DFT results

Compound & Symmetry & Theory & Result \\
\hline
CuInSe$_2$ (copper indium selenide) & No. 156 & r2SCAN+rVV10 & states at the Fermi level per eV per atom of its element (Cu 3d) 0.16; states at the Fermi level per eV per atom of its element (In 5s) 0.029; states at the Fermi level per eV per atom of its element (In 5p) 0.011; states at the Fermi level per eV per atom of its element (Se 4p) 0.10 \\
Mg$_2$Pd$_5$Te & No. 55 & r2SCAN & states at the Fermi level per eV per atom of its element (Pd 4d) 0.33; states at the Fermi level per eV per atom of its element (Te 5s) 0.10; states at the Fermi level per eV per atom of its element (Te 5p) 0.53 \\